First-principles data

pristine Ru(0001), reaction toluidine → C7H8N* + H* (by N-H scission; toluidine = p-toluidine), cell footprint 1.01 nm²
functional: r²SCAN+rVV10
Bader charge of the reacting Ru atom at the transition state: 0.10 e
Bader charge of the reacting N atom at the transition state: -1.12 e
Bader charge of the reacting H atom at the transition state: 0.10 e